Simulation summary

* O₂SnZn (P4mm): rVV10 C11 92.10 GPa, C12 85.72 GPa, C13 12.37 GPa, C33 20.41 GPa, C44 -3.73 GPa
* PbPtSi (F4̄3m): SevenNet-l3i5 (machine-learned potential) C11 113.9 GPa, C12 81.58 GPa, C44 -414.8 GPa
* PtCoAl4 (I422): EAM (force field) (remark: doubtful: it relaxed to a cell whose proportions differ from the given one's by over 8%) C11 60.18 GPa, C12 60.07 GPa, C13 46.59 GPa, C33 132.0 GPa, C44 12.16 GPa
* CGe₂O₂ (I4̄m2): PBE+D3(BJ) C11 317.8 GPa, C12 2.26 GPa, C13 32.16 GPa, C33 40.62 GPa
* face-centered cubic Nb: rev-vdW-DF2 (remark: doubtful: the cell is unstable against strain in DFT) C11 -29.94 GPa, C12 266.7 GPa, C44 -72.61 GPa
* Co₂GePt (Fm3̄m): SevenNet-l3i5 (machine-learned potential) C11 246.6 GPa, C12 274.0 GPa, C44 76.70 GPa
* RuIrGe (P63/mmc): PET-MAD-S 1.6 (machine-learned potential) C11 202.8 GPa, C12 369.4 GPa, C13 127.8 GPa, C33 383.9 GPa, C44 46.14 GPa
* Br₂CaH₂K₂ (P4/mmm): MACE-MPA-0+D3(BJ) (machine-learned potential) C11 45.34 GPa, C12 15.96 GPa, C13 0.72 GPa, C33 24.64 GPa, C44 -0.10 GPa
* AgAl₂Ti (Fm3̄m): EAM (force field) C11 77.74 GPa, C12 81.79 GPa, C44 43.68 GPa
* Co₃Mo (Pm3̄m): PBE C11 397.5 GPa, C12 189.6 GPa, C44 180.4 GPa, Voigt-Reuss-Hill Poisson ratio ν_VRH 0.265, polycrystalline longitudinal elastic wave velocity v_l 6.795 km s⁻¹, isotropic aggregate V_S 3.845 km s⁻¹
* SnO2 (P42/nmc): PET-OMat-S (machine-learned potential) (remark: doubtful: the cell is unstable against strain in DFT) C11 229.3 GPa, C12 236.9 GPa, C13 68.45 GPa, C33 165.2 GPa, C44 -23.86 GPa
* Sb₄Sn₃ (P6₃/m): PBE C11 17.89 GPa, C12 12.10 GPa, C13 10.28 GPa, C33 33.46 GPa, C44 -4.80 GPa
* FNTi (F4̄3m): PET-MAD-S 1.6 (machine-learned potential) (remark: doubtful: the cell is unstable against strain in DFT) C11 494.8 GPa, C12 102.2 GPa, C44 -981.7 GPa
* Na2TlBC2 (P-6m2): PET-MAD-S 1.6 (machine-learned potential) C11 9.29 GPa, C12 333.4 GPa, C13 9.06 GPa, C33 83.32 GPa, C44 18.99 GPa
* Cu₂O₆SiSn (R3): MACE-MPA-0 (machine-learned potential) C11 244.0 GPa, C12 146.2 GPa, C13 43.59 GPa, C33 111.5 GPa, C44 -2.94 GPa
* GeHfO₆Sr₂ (Fm3̄m), at 5 GPa: PBEsol (remark: doubtful) C11 393.7 GPa
* Cu₃Ir (Fm3̄m): PET-OMat-S (machine-learned potential) (remark: doubtful: the cell is unstable against strain in DFT) C11 169.8 GPa, C12 184.4 GPa, C44 100.3 GPa
* AgNO₃ (R3m): PBE C11 57.60 GPa, C12 50.84 GPa, C13 5.69 GPa, C33 21.00 GPa, C44 -0.26 GPa
* AuGa₂Sc (Fm3̄m): PET-MAD-S 1.6 (machine-learned potential) (remark: doubtful: the cell is unstable against strain in DFT) C11 98.81 GPa, C12 90.62 GPa, C44 -18.19 GPa
* MgO₃Ti (P4mm): PBEsol (remark: doubtful: the cell is unstable against strain in DFT) C11 174.7 GPa, C12 37.80 GPa, C13 47.35 GPa, C33 68.96 GPa, C44 -154.7 GPa
* LaO₃Sc (P3m1): SevenNet-l3i5 (machine-learned potential) C11 162.5 GPa, C12 129.5 GPa, C13 56.53 GPa, C33 100.4 GPa, C44 48.14 GPa
* AlNaTe₂ (I4/mcm): LDA C11 31.28 GPa, C12 32.10 GPa, C13 12.44 GPa, C33 85.29 GPa, C44 13.34 GPa
* CaMoO₆Sr₂ (Fm3̄m): PET-MAD-S 1.6 (machine-learned potential) C11 262.7 GPa, C12 56.89 GPa, C44 -0.65 GPa
* Ag₂KPS₄ (I4̄2m): LDA C11 92.77 GPa, C12 65.10 GPa, C13 43.48 GPa, C33 43.11 GPa, C44 -13.69 GPa
* CaO₄Zn₃ (R3m): MACE-MPA-0 (machine-learned potential) (remark: doubtful: the cell is unstable against strain in DFT) C11 147.0 GPa, C12 90.43 GPa, C13 68.73 GPa, C33 177.3 GPa, C44 -11.08 GPa
* BiC₂V (R3m): LDA (remark: doubtful: the cell is unstable against strain in DFT) C11 212.2 GPa, C12 97.34 GPa, C13 22.66 GPa, C33 41.34 GPa, C44 -12.69 GPa
* NbPdGe (P4/nmm): PET-MAD-S 1.6 (machine-learned potential) C11 174.4 GPa, C12 167.7 GPa, C13 96.88 GPa, C33 321.4 GPa, C44 -0.42 GPa
* rocksalt HV: PBEsol (remark: doubtful: the cell is unstable against strain in DFT) C11 202.2 GPa, C12 221.9 GPa, C44 -28.97 GPa
* Si2CO2 (I-4m2): PBE+D3(BJ) C11 413.2 GPa, C12 -21.37 GPa, C13 24.93 GPa, C33 47.32 GPa
* GeTa (Fm3̄m), on the lattice of HfGe: SevenNet-0 (machine-learned potential) C11 170.4 GPa, C12 5.13 GPa, C44 -2.64 GPa
* In₃N₈V₃ (P6̄): PET-OMat-S+D3(BJ) (machine-learned potential) C11 95.05 GPa, C12 131.4 GPa, C13 76.37 GPa, C33 223.4 GPa, C44 16.14 GPa
* C₄Hf₅Nb (P3̄m1): MACE-MPA-0 (machine-learned potential) C11 342.1 GPa, C12 103.4 GPa, C13 67.01 GPa, C33 287.4 GPa, C44 -76.63 GPa